First-principles data

compound; system; method; remark; valence band edge E_v relative to the vacuum above the top surface [eV]; conduction band minimum relative to the top vacuum level [eV]
van der Waals stack of 5 WSe2 monolayers arranged as AbA BaB AbA BaB AbA; anion positions in capital letters, lowest atomic plane first; rev-vdW-DF2; not checked against measurements; -5.094; -4.066